first transition state in the aqueous cleavage of the Si-Cl bond of Si(SiH3)3-Cl (a cluster model of silicon after a halogen's etch) by HF2⁻, 1 further explicit water, etchant at 1 mol/L, associative path; at this point: Si-F forms
functional: ωB97M-V/SMD//B3LYP-D4
Si-Cl Wiberg bond order (bond to the leaving group): 0.65
intrinsic atomic orbital charge on the central Si: 0.28 e
intrinsic atomic orbital charge on the leaving Cl: -0.50 e
Si-F Wiberg bond order (forming bond): 0.15

intermediate in the aqueous cleavage of the Si-Cl bond of Si(SiH3)3-Cl (a cluster model of silicon after a halogen's etch) by HF2⁻, 2 further explicit waters, etchant at 1 mol/L, associative path; at this point: adduct
functional: ωB97M-V/SMD//B3LYP-D4
Si-Cl Wiberg bond order (bond to the leaving group): 0.25
intrinsic atomic orbital charge on the central Si: 0.47 e
intrinsic atomic orbital charge on the leaving Cl: -0.71 e
Si-F Wiberg bond order (new bond): 0.46